Calculated properties

tetragonal Ca₂Sb in I4/mmm
functional: r²SCAN+rVV10
density: 3.58 g/cm³
energy above competing phases: -3 meV/atom
cohesive energy: 3.47 eV/atom
measured: Ca2Sb (I4mm): density = 3.65 g/cm³ (single crystal)

HeZr3Ni6Si6 in P-1, no spin
functional: r2SCAN meta-GGA
density: 6.29 g/cm³
cohesive energy: 5.11 eV/atom
states at Fermi level: 0.407 per eV per atom

tetragonal Au₃Ag₂ in P4/m
functional: r2SCAN meta-GGA
density: 15.41 g/cm³
energy above competing phases: 0 meV/atom
cohesive energy: 3.27 eV/atom
states at Fermi level: 0.25 per eV per atom

rock-salt lead polonide
functional: r²SCAN+rVV10
density: 9.54 g/cm³
energy above competing phases: -143 meV/atom
cohesive energy: 3.11 eV/atom
measured: density = 9.6 g/cm³ (halite)

orthorhombic Sn₃Sc in Cmcm
functional: r2SCAN meta-GGA
density: 6.74 g/cm³
energy above competing phases: 27 meV/atom
cohesive energy: 3.78 eV/atom
states at Fermi level: 0.37 per eV per atom

hexagonal Zr₂Pa in P6̄m2
functional: r²SCAN+rVV10
density: 9.84 g/cm³
energy above competing phases: 62 meV/atom
cohesive energy: 6.21 eV/atom
states at Fermi level: 1.33 per eV per atom

monoclinic CrCa₂SbO₆ in P2₁/c
functional: r²SCAN+U
density: 5.06 g/cm³
energy above competing phases: -12 meV/atom

monoclinic CaGe₂Cl₆ in P2₁/c
functional: r²SCAN+rVV10
density: 2.70 g/cm³
energy above competing phases: 35 meV/atom
cohesive energy: 3.57 eV/atom

MgIn2S4 in Imma
functional: r2SCAN meta-GGA
density: 4.08 g/cm³
energy above competing phases: -8 meV/atom
cohesive energy: 3.65 eV/atom
measured: MgIn2S4 (spinel, Fd-3m): density = 4.132 g/cm³ (X-ray density)

rock-salt manganese(II) oxide in Fm3̄m
functional: r²SCAN+U
density: 5.38 g/cm³
energy above competing phases: -60 meV/atom
measured: density = 5.365 g/cm³ (manganosite, from cell volume)

Cu2InGaSe4 in I-4
functional: r2SCAN meta-GGA
density: 5.64 g/cm³
energy above competing phases: 4 meV/atom
cohesive energy: 3.46 eV/atom

orthorhombic BaLiSb in Pnma
functional: r2SCAN meta-GGA
density: 4.74 g/cm³
energy above competing phases: 10 meV/atom
cohesive energy: 3.19 eV/atom